Formula & Symmetry & Theory & Mass per unit volume [g/cc] & ⟨d_NN⟩ [Å] & Unit-cell parameter a [Å] & c lattice constant [Å] & ⟨d⟩ from the Rh site to its 12 NNs [Å] \\
\hline
Pt5 Rh3 & R-3m & DFT-r2SCAN & 18.05 & 2.751 & 5.512 & 13.47 & 2.754 \\